r²SCAN+rVV10 predicts that Ga3AsS3 in Cm has a bulk modulus of 55 GPa.
DFT (r2SCAN) gives the yttrium bismuth gallium oxide Y2BiGaO7 in P-1 an energy of formation of -2.55 eV/atom.
DFT (r2SCAN) gives the lead zirconium oxide PbZrO3 in R-3 an electronic permittivity by r2SCAN of 4.52. As measured, PbZrO3 (Pbam) has an electronic permittivity of 4.8.
hybrid DFT (HSE06) gives the lutetium indium oxide Lu3InO6 in Ia-3 a calculated band gap of 3.96 eV.